Simulation summary

Formula & Space group & System & Functional & Ionization energy [eV] \\
\hline
Te2SeO9 & P-3c1 & (11-26) surface & r2SCAN+rVV10 & 7.70 \\
(01-11)-oriented Mn$_{3}$ReO$_{8}$ surface & P-3m1 & - & r²SCAN & 5.88 \\
(0 0 1)-oriented Li$_{5}$BO$_{4}$ surface & Pbca & - & r²SCAN & 4.70 \\
CuNiO2 & Cmcm & (010) surface & r2SCAN+U & 5.56 \\
NaTi(CN2)2 & R-3m & (10-14) surface & r²SCAN & 4.09 \\
trigonal Cs3Sb2Br9 & P-3m1 & (0001) surface & r²SCAN & 5.66 \\
(1 1 0)-oriented tavorite-type lithium nickel fluorosulfate surface & - & - & r2SCAN+U & 7.91 \\
(1 0 1)-oriented MgVO$_{2}$ surface & P2/c & - & r²SCAN & 1.84 \\
(0 1 0)-oriented NiRuSbO$_{6}$ surface & Cmmm & - & r2SCAN+U & 6.59 \\
(1 1 0)-oriented Al$_{2}$BiP surface & I-42d & - & r2SCAN+rVV10 & 5.13 \\
(1 0 0)-oriented HgSiSF$_{6}$ surface & P-1 & - & r²SCAN & 7.68 \\
LiBaSr2Sc2GaAs2O5 & Cmme & (151) surface & r²SCAN & 2.99 \\
Li$_{2}$TaO$_{3}$(OH) & I-4 & (0 0 1) surface plane & r²SCAN & 7.12 \\
(1 0 0)-oriented dicalcium hexaborate surface & P4bm & - & r²SCAN & 7.46 \\
(0 0 1)-oriented ZrSnS$_{3}$ surface & Pnma & - & r²SCAN & 5.78 \\
(1 0 1)-oriented Cu$_{2}$GeSb$_{2}$S$_{6}$ surface & I-42m & - & r2SCAN+rVV10 & 5.12 \\